Y2Co2Cu (Immm), (011) surface, ending in Cu over Co and, on the other side, ending in Co over Y / r²SCAN / mean surface energy: 1.42 J/m² / mean tensile surface stress averaged over directions: 1.2 N/m
Sc4PdAgZn2 (R-3m), (10-11) surface, ending in half a plane of Ag over Sc / r²SCAN / tensile surface stress averaged over directions: 1.4 N/m